First-principles data

Within vdW-DF, GeIr2Pt2Si3 (space group Pm) (remark: doubtful: it includes the strain energy of another functional's geometry) is found to have an E_f of -0.44 eV per atom. In8S2Se3Te3 (space group P3m1) (shear strain of +4.5% between the [1-100] and [0001] directions) was studied in PBE+D3(BJ) (remark: doubtful: the gap is so narrow that the bands may be crossed or inverted), where its calculated bandgap energy equals 0.06 eV. Within vdW-DF, YNbO4 (space group P-4m2) (remark: doubtful) is found to have a conduction-band effective mass of 0.65 m₀. An isolated sheet of BiGaMnTe4 (in the MnBiInTe4 lattice) was studied in DFT-PBE, where its mean distance to the closest neighbouring atom equals 2.900 Å, its thickness t measured between outermost atomic centres equals 10.47 Å and its mean bond length between the Ga site and its 6 nearest neighbours equals 3.039 Å. Within DFT-r2SCAN, rock salt zinc monoxide (space group Fm-3m) is found to have an E_f of -1.56 eV per atom. When ZnO (zincite, P63mc) is measured, the formation enthalpy is -83.7 kcal/mol (298 K). As2Ga4NP (space group Amm2) was studied in SCAN (remark: doubtful), where its near-Fermi-level density of states (DOS, window half-width ≈ 0.4 eV) equals 0.085 states/eV per atom. Within DFT-PBE, MoTaW6 (space group P2/m) (under biaxial strain of -2% in the (001) plane) is found to have a mean atomic volume of 15.9 A^3/atom. Within DFT-PBE, Cu5NiO8 (space group R-3m) is found to have a spin polarisation near the Fermi level of 9.50 % and a maximum atom-resolved spin moment of 0.523 μB. TaMo3S5Se3 (space group Pm) was studied in optB88-vdW, where its calculated bandgap energy equals 0.00 eV. Within rVV10, Sn4S2TeSe (space group Pm) (+1.2% biaxial strain in the (001) plane) is found to have a mean atomic volume of 29.5 A^3/atom. CuZn3Sn2 (space group Pmm2) was studied in PBE+SOC, where its calculated bandgap energy equals 0.00 eV. Within DFT-r2SCAN, CaPbHfTiO6 (space group Pm) (at 6 GPa) (remark: doubtful) is found to have a m_h* (harmonic average over directions) of 0.937 m₀.